DFT results

Compound; Symmetry; Functional; Energy of formation [eV per atom]
AlScTe₃; R-3, #148; WC; -0.8